Computed values

compound  system  functional  remark  forward kinetic isotope effect, k_H/k_D, at 125 °C  forward kinetic isotope effect, k_H/k_D, at 400 °C  H/D KIE for the reverse step at 125 °C  H/D KIE for the reverse step at 400 °C
an O vacancy near the interface of orthorhombic HfO2(100) on amorphous SiO2  0.3 Å into the orthorhombic HfO2 from interface 1, total charge +1, reaction: H in the O vacancy → the vacancy + H on a nearby anion  r²SCAN + harmonic transition-state theory  one path at one site in one model; only H's modes are counted; no tunnelling; not checked against measurements  2.7  1.9  4.8  2.7
an O vacancy near the interface of amorphous Al2O3 on amorphous InGaZn4O7  0.2 Å into the amorphous Al2O3 from interface 1, total charge +2, reaction: H in the O vacancy + H on a nearby anion → the vacancy + H2  r²SCAN + harmonic transition-state theory  one path at one site in one model; only H's modes are counted, with one too many at the saddle; no tunnelling; not checked against measurements  2.2  1.5  1.3  1.3
oxygen vacancy near the a-HfO₂/a-In₃GaZn₂O₈ interface  6.0 Å into the amorphous HfO2 from interface 2, total charge +2, reaction: H in the O vacancy + H on a nearby anion → the vacancy + H2  r²SCAN + harmonic transition-state theory  one path at one site in one model; only H's modes are counted; no tunnelling; not checked against measurements  3.7  2.3  2.3  2.1
a Si dangling bond (backed by three Si) near the interface of SiO2 on Si0.75Ge0.25(001) strained to Si  0.8 Å into the Si0.75Ge0.25 from interface 2, total charge 0, reaction: Si-H → H in one of that atom's back bonds  r²SCAN + harmonic transition-state theory  one path at one site in one model; only H's modes are counted; no tunnelling; the same calculation in HSE06 missed its lab check  1.8  1.6  1.5  1.4
Si dangling bond backed by two C and one N near the nitrided SiO2/4H-SiC(11-20) interface  0.6 Å into the 4H-SiC from interface 2, total charge 0, reaction: Si-H + HF → Si-F + H2  r²SCAN + harmonic transition-state theory  one path at one site in one model; only H's modes are counted; no tunnelling; not checked against measurements  2.9  2.1  2.4  2.1
regular Si-Si bond near the interface of SiO2 on relaxed Si0.25Ge0.75(001)  0.7 Å into the Si0.25Ge0.75 from interface 2, total charge 0, reaction: Si-Si + H2 → Si-H + H-Si  r²SCAN + harmonic transition-state theory  one path at one site in one model; a route with other bond changes is lower; only H's modes are counted; no tunnelling; not checked against measurements  2.9  2.3  2.3  1.8
N dangling-bond defect (two Si back bonds) near the nitrogen-incorporated SiO₂/Si(110) interface  0.3 Å into the amorphous SiO2 from interface 2, total charge 0, reaction: N-H → bare N + H in a nearby bond  r²SCAN + harmonic transition-state theory  one path at one site in one model; only H's modes are counted; no tunnelling; not checked against measurements  4.6  2.6  2.1  1.7
oxygen vacancy near the interface between Al₂O₃ and As-terminated In₀.₅Ga₀.₅As(001)  1.0 Å into the amorphous Al2O3 from interface 1, the upper As-terminated (001) face of In0.5Ga0.5As against Al2O3, total charge +1, reaction: H in the O vacancy → the vacancy + H on a nearby anion  r²SCAN + harmonic transition-state theory  one path at one site in one model; more than one step, with one saddle converged; only H's modes are counted; no tunnelling; not checked against measurements  2.1  1.7  4.3  2.4